At the LAK on r²SCAN geometries level, an O atom (bonded to 2 Ga and 1 Zn at 1.83 to 1.93 Å) in amorphous In-Ga-Zn oxide (In:Ga:Zn = 2:3:1) (defect-free, quenched sample 7) (remark: such values missed their lab check; a learned potential made the glass) shows a ¹⁷O C_Q of 4.44 MHz.

At the r²SCAN ΔSCF on r²SCAN+rVV10 geometries level, a C atom (in C5H7O2; bonded to O and 2 C; one of 2 alike) of reacted acetylacetone (enol) (split into C5H7O2 (on La) and H (on O)) on clean h-La2O3(0001) surface (adsorption density 0.83 nm⁻²) (remark: not checked against measurements; other products may be lower; a little less sure, as it converged slowly) shows a C 1s core-level shift (CLS) vs. C bonded to O and 2 C in gas-phase Hacac (C–O 1.25 Å, C–C 1.43–1.50 Å) of -1.18 eV and a final-state (screening) part of the C 1s shift (relative to C bonded to O and 2 C in gaseous Hacac, C-O 1.25 Å, C-C 1.43 to 1.50 Å) of -1.42 eV.

At the HSE06 level, the C-S pair (C_i–S_C) in cubic diamond (C) (charge +1, spin 1/2, about C1 symmetry, nucleus: C with 3 C at 1.43 to 1.53 Å and 1 S at 1.65 Å, 2.19 Å from the atom with the most spin) shows a ¹³C Fermi contact term a of 55.5 MHz, an anisotropic ¹³C HFC A_aniso (A∥ = A_iso + 2A_aniso) of 4.89 MHz, a net unpaired spin inside the atomic Voronoi polyhedron of 0.039 electrons, a site-projected net spin of s character (PAW sphere) of 0.008 electrons and an atomic p spin population ρ_p (PAW sphere) of 0.021 electrons.

At the r²SCAN on HSE06 geometries level, Mn on Ga's site next to a vacancy of Ga in wurtzite GaN [P63mc] (charge -2, spin 3/2, about Cs symmetry, nucleus: Mn with 4 N at 1.72 to 1.99 Å, part of the defect and with the most spin) (remark: may be spin-contaminated) shows a net unpaired spin inside the atomic Voronoi polyhedron of 3.001 electrons.

According to r²SCAN, Ta migration in bulk Mo (remark: this method missed its lab check) has a relative stability of substitutional Ta (energy above the lowest-energy Ta state there) of 0.00 eV and an E(Ta_Mo + V_Mo pair) − E(most stable Ta state there) of 3.06 eV.

According to r²SCAN+rVV10//rev-vdW-DF2, Al(hfac)Cl2 adsorbed on Al/Cu-terminated η2-CuAl(001) (axes b < c < a) (hfac: hexafluoroacetylacetonate) (remark: the same calculation in rev-vdW-DF2 missed its lab check) has an energy of adsorption (negative = exothermic) of -3.35 eV and a formation energy relative to Al(s), HCl(g), H2O(g), CH4(g), HF(g) and H2(g) of 3.02 eV.

According to r²SCAN on HSE06 geometries, the W-Mg pair (W_Hf–Mg_Hf) in HfO4Zr [Pc] (polar orthorhombic phase, Hf and Zr in alternate (001) planes, charge -1, spin 1/2, about C1 symmetry, nucleus: Hf with 7 O at 2.03 to 2.26 Å, 3.81 Å from the atom with the most spin) (remark: hardly checked against measurements for such a metal; the isotropic part lacks core polarization) has an isotropic component of the ¹⁷⁷Hf hyperfine tensor of 3.44 MHz and an axial part (A∥ − A_iso)/2 of the ¹⁷⁷Hf hyperfine tensor of 0.35 MHz.

According to optB86b-vdW on r²SCAN geometries, a Mn substitutional on Al in Al3Ni2 [P-3m1] (lowest-energy inequivalent site, rich limits bounded by the elemental phases or spontaneous vacancy formation, competing compounds not considered) (remark: not checked against measurements) has a solution energy of Mn under Ni-rich conditions, relative to bulk Mn of 0.48 eV and a solution energy of Mn under Al-rich conditions, relative to bulk Mn of 1.51 eV.

According to LDA on r²SCAN+rVV10 geometries, the short-circuited Pd(110)/Pca2_1-Hf0.5Zr0.5O2(001)/Pd(110) heterostructure (8 cation planes thick, ordered alloy, fcc Pd strained to fit the film, abrupt single-domain model, polarization counted from cubic fluorite, polarized from bottom to top, with one O moved from the film's outermost layer into the electrode at the top interface, one per 79 Å², neutral cell) (remark: the same calculation in r2SCAN+rVV10 missed its lab check; an electrode reconstructed; the defect may be spread over several sites) has an O transfer energy from the film into the electrode of 3.51 eV.

According to r²SCAN+rVV10, the band of the O-H stretch of OH bonded to Al (4 modes per cell) at the reacting site before the step O-H* + HfCl4 → O-HfCl3* + HCl on hydroxylated α-Al2O3(1-102), with 4.1 terminal OH and 4.1 bridging OH per nm² (1.2 nm² cell) (remark: such values missed their lab check in r2SCAN+rVV10) has an intensity-weighted average harmonic wavenumber of 3855 1/cm, a band position with Morse anharmonic correction of 3670 1/cm and an ω_harm (D in place of H) of 2807 1/cm.

According to GGA-PBEsol, P substituting for Ti at the coincidence interface of C54 TiSi2(001) with Ta-terminated WC-type TaN(0001) (one solute atom per 1.38 nm², matched at 7:19 surface cells, rotated by 4.2°, TaN strained by -1.2% and -1.8%, with a the shortest axis and c the longest) (remark: the same calculation in r2SCAN missed its lab check; an idealized interface, with no sites tried inside the TaN; may depend strongly on the coverage; the conductor would break within itself first) has a Rice-Wang embrittlement energy per solute atom, signed negative for embrittlers and positive for cohesion enhancers, solute ending up on the TaN fracture surface of -1.98 eV.

According to HSE06 ΔSCF on r²SCAN+rVV10 geometries, a surface N atom (bonded to 2 H and Si, and to C of the adsorbate; donating 2 H bonds to N; 0.6 Å below the adsorbate-free surface's top heavy atom) beside intact adsorbed MeCHO on a-Si2N2O carrying 1.7 NH2, 3.4 OH and 3.4 NH groups per square nanometre (adsorption density 0.85 nm⁻²) (remark: its lab check passed, but had no case like this; one small patch, and a learned potential made the glass; the surface is metastable, as it has a lower form; at best metastable, as a reacted form is lower) has a N 1s BE (vs. E_vac of the adsorbate-free surface, one-point calibration to experiment) of 404.90 eV and a N 1s CLS relative to the substrate component of 2.64 eV.

At the GGA-PBEsol level, the band of the bend of NH bonded to two Si (one mode per cell) at the reacting site after the step N-HfCl3* + N2H4 → N-HfCl2(NHNH2)* + HCl (earlier: HfCl4 binds at N-H and loses Cl as HCl) on β-Si3N4(0001) surface terminated with 6.0 NH2 and 6.0 NH per nm² (supercell cross-section 1.5 nm²) (remark: such values missed their lab check in r2SCAN+rVV10; the product may have lower forms) shows a harmonic vibrational frequency of 1126 1/cm.

At the HSE06 level, Li on Al's site in Al8SbAs7 [F-43m] (an ordered alloy, on the 16e site with 4 As neighbours at a mean 2.48 Å) shows a closest lithium–arsenic distance, charge state -1 of 2.48 Å, a distance of the Li atom from the lattice site, charge -1 of 0.05 Å, a closest lithium–arsenic distance, charge state -2 of 2.48 Å and a distance of the Li atom from the lattice site, charge -2 of 0.04 Å.

According to r²SCAN, an In atom (neighbours O at 2.13, 2.13, 2.14, 2.28 and 2.31 Å; nearest metal Zn at 2.97 Å; 2.2 Å from the defect) at an O vacancy with one H 2.0 Å away (charge 0; as H on metal; the missing O was bonded to 2 In and 2 Zn; the metals nearest to the vacant site are Zn at 1.9 Å, In at 2.0 Å, In at 2.2 Å, Zn at 3.0 Å and Zn at 3.3 Å) in amorphous indium-zinc oxide (1:2 In:Zn) (remark: not checked against measurements; a learned potential made the glass; it may ionize in a larger cell; this method's Ga and In couplings were 30 to 70% too small in two measured radicals; the isotropic part lacks core polarization; this form is never the stable one in HSE06) has an a_iso(¹¹⁵In) of 579 MHz, a principal ¹¹⁵In hyperfine coupling constant of least magnitude of 554 MHz, a ¹¹⁵In HFCC (intermediate-magnitude principal component) of 554 MHz and a strongest principal hyperfine coupling to the indium-115 nucleus of 629 MHz.

According to r²SCAN, Al–Y co-doped polar o-phase HfO2 (Pca2_1) with Al on 3.12% and Y on 3.12% of cation sites, compensated by vacancies on 1.56% of O sites (no applied stress, Hf30AlYO63 quasirandom supercell (one configuration), homogeneous reversal via polar-spacer layer interchange) (remark: the same calculation in r2SCAN+rVV10 missed its lab check; another path to the same state is lower; real films switch at far lower fields) has an intrinsic coercive field from the maximum slope of the switching path, forward of 18.0 MV/cm and an intrinsic coercive field from max. dE/dP along the path, backward switching of 12.0 MV/cm.